DFT results

| Formula | Space group | Case | Theory | Remark | Result |
|---|---|---|---|---|---|
| CaZnGa2Al | F222 | - | hybrid DFT (HSE06) | - | density of states within about 0.4 eV of the Fermi level 0.181 states/eV per atom; highest zone-centre vibration of the computed cell 287.1 cm⁻¹ |
| V₅Ni | Cmmm | pressure: 4.5 GPa | N12 | - | volume 12.2 Å³/atom |
| NaCl-type MgSe | - | (110) biaxial strain, ε = +4.5% | DFT (r2SCAN) | - | energy relative to the unstrained cell 34.63 meV/atom; mean in-plane stress, positive in tension 5.704 GPa |
| GaB₂P₂Sb | P3m1 | pressure: 10 GPa | DFT (r2SCAN) | - | change in volume -7.521 % |
| BaPtWO₆ | P312 | - | DFT-PBEsol | without LO-TO splitting | highest zone-center phonon frequency 743 cm-1 |
| ordered SrAgP₀.₅As₀.₅ | P6̄m2 | pressure: 3 GPa | hybrid DFT (HSE06) | - | lattice constant a 4.437 Å; lattice constant c 8.108 Å; density 5.969 g/cm³; mean distance to the nearest neighbour 2.791 Å; shortest distance from Sr to its first shell of neighbours 3.249 Å; longest distance from Sr to its first shell of neighbours 3.284 Å |
| GaBP₂ | P4̄m2 | pressure: 2 GPa | DFT (r2SCAN) | - | change in volume -1.618 % |
| Fe4Al3Si | P4/mmm | - | DFT-PBEsol | - | lattice constant a 2.805 Å; lattice constant c 11.32 Å; density 6.196 g/cm³; mean distance to the nearest neighbour 2.420 Å |
| Y4GaSi3 | Cm | - | MACE-MPA-0 (machine-learned potential) | - | shear modulus (Hill average) 56.54 GPa; Young's modulus (Hill average) 135.7 GPa; Poisson's ratio (Hill average) 0.200; longitudinal speed of sound in a polycrystal 5.634 km/s; transverse speed of sound in a polycrystal 3.451 km/s; elastic Debye temperature 403.1 K |
| Li₃TaSe₂Te₂ | Cmm2 | uniaxial strain ε = -0.75% along [010] | DD-r2SCANH | - | calculated smallest direct gap 4.100 eV |
| MgZnHgO₃ | P2/m | uniaxial strain ε = +2% along [001] | DFT-PBEsol | - | lowest optical phonon at the zone centre (negative if imaginary) 65.09 cm⁻¹ |
| LaCu₂Si | R3̄m | cell parameters taken from LaNi₂Si | MACE-MPA-0 (machine-learned potential) | - | lowest optical phonon at the zone centre (negative if imaginary) 72.95 cm⁻¹ |